| formula | symmetry | method | theoretical smallest direct gap [eV] | theoretical E_g (with SOC) [eV] |
|---|---|---|---|---|
| Tl₂MgCl₈ | C2/m | HSE06 | 3.06 | 2.99 |